| compound | case | method | remark | Arrhenius activation energy of molecular desorption (250 °C) [eV] | log10 of the rate constant of molecular desorption in s⁻¹ (150 °C) | log10 of the rate constant of molecular desorption in s⁻¹ (250 °C) | log10 of the rate constant of molecular desorption in s⁻¹ (350 °C) |
|---|---|---|---|---|---|---|---|
| a-SiO2 slab with 4.1 surface OH per nm² | HfCl4 adsorbed on a full inhibitor layer of butylphosphonic acid (bound by BuPO3H2 + OH* → PC4H10O3* + H2O; 3.4 per nm²), 1.45 nm² cell | transition-state theory on rev-vdW-DF2//r2SCAN+rVV10 | not checked against measurements; one patch of a glass that a learned potential made; the slab has a lower form; with estimated vibrations | 1.56 | -1.5 | 2.1 | 4.5 |